Calculated properties

Si$_{6}$N$_{7}$ (P6/m)
functional: HSE06
calculated band gap: 3.52 eV